Bi2AgCuK4 in #12 by r²SCAN+rVV10 → density 4.56 g/cm³, cohesive energy 2.35 eV/atom